Computed values

* short-circuited metal/ferroelectric/metal stack of wurtzite Al0.67Sc0.33N (0001) on Pt(111), topped by W(110), 8 cation planes thick, ordered alloy with zigzag chains of the rarer cation, fcc Pt and bcc W strained to fit the film, abrupt single-domain model, polarized away from the top interface, at the interface that the polarization points away from: r²SCAN+rVV10 (remark: not checked against measurements; an electrode reconstructed) areal density of contacts between nitrogen in the film and tungsten in the electrode 18.1 per nm², minimum d(N–W) across the interface (film N, electrode W) 2.05 angstrom, interatomic distance averaged over N(film)···W(electrode) contacts 2.30 angstrom, areal density of contacts between aluminum in the film and tungsten in the electrode 18.1 per nm², minimum d(Al–W) across the interface (film Al, electrode W) 2.68 angstrom, interatomic distance averaged over Al(film)···W(electrode) contacts 3.05 angstrom